Simulation summary

When germanium replacing hafnium (Ge_Hf) in ordered Hf0.5Zr0.5O2 in Pc (N↑ − N↓ equivalent to 0 μB at q = 0 and 1 μB at q = -1) is calculated with HSE06 + one-dimensional multiphonon theory (remark: one charge is never the lowest (negative U); one vibration describes it poorly; from an extrapolated curve; such values missed their lab check badly, and real capture can be far faster), the direct multiphonon electron capture cross-section at 300 K, charge state 0 is 8.5e-16 cm², the direct multiphonon electron capture cross-section at 150 K, charge state 0 is 9.9e-16 cm², the direct multiphonon electron capture cross-section at 450 K, charge state 0 is 7.7e-16 cm², the electron capture coefficient Cn at 300 K by direct multiphonon capture, initial charge state 0 is 7.4e-09 cm³/s and the thermal activation energy of σn near 300 K, electron capture at q = 0 is 0.00 eV.
When a C atom (in C4H10AlO; bonded to 3 H and Al) of the adsorbed product of the step N-H* + AlMe2(OiPr) → N-AlMe(OiPr)* + CH4 on α-cristobalite SiO2(101) slab carrying 4.9 NH2 per nm² of surface (surface coverage 0.61 nm⁻²) is calculated with r2SCAN on r2SCAN+rVV10 geometries (remark: one of several forms of this termination; the surface is metastable, as it has a lower form; the product may have lower forms), the C Bader charge (ground state) is -0.69 e, the Bader charge on core-ionised C, counting the hole's positive charge is -1.33 e and the Bader electron gain ΔN of the adsorbate in response to core ionization (overestimates the transferred charge) is 0.10.